First-principles data

At the r2SCAN+rVV10 level, an isolated slab with 3 metal-atom layers built from bulk P21/c ZrO2 in the (111) orientation (after adsorption of 4 H2O per 49 Å² on each of the two surfaces) (remark: not checked against measurements) shows an average cation Bader charge in cation layer 1 from the surface (averaged over both surfaces) of 2.68 e and an average cation Bader charge in cation layer 2 from the surface (averaged over both surfaces) of 2.68 e.

According to r2SCAN+rVV10, a free-standing (001) film of 6 cation layers cut from polar orthorhombic (Pca21) HfO2 (polar axis c, with 1 × (O replaced by N on the positive face and O replaced by F on the negative face) per 26 Å² cell) (remark: not checked against measurements) has an average net cation charge from Bader analysis in cation layer 1, counted from the face with positive bound charge of 2.49 e, an average net cation charge from Bader analysis in cation layer 2, counted from the face with positive bound charge of 2.59 e, an average net cation charge from Bader analysis in cation layer 3, counted from the face with positive bound charge of 2.66 e, an average net cation charge from Bader analysis in cation layer 4, counted from the face with positive bound charge of 2.66 e, an average net cation charge from Bader analysis in cation layer 5, counted from the face with positive bound charge of 2.66 e and an average net cation charge from Bader analysis in cation layer 6, counted from the face with positive bound charge of 2.64 e.

According to r2SCAN+rVV10, a free-standing (001) slab of antipolar orthorhombic (Pbca) Hf0.5Zr0.5O2 with 2 cation layers (hkl relative to a 10.0 Å × 5.2 Å × 5.1 Å cell, alternating Hf and Zr cation planes, unpassivated) (remark: not checked against measurements; the film left that phase as it relaxed, and what it became depends on the search) has a mean Bader charge of the cations in cation layer 1 from the higher-vacuum-level face of 2.58 e and a mean Bader charge of the cations in cation layer 2 from the higher-vacuum-level face of 2.60 e.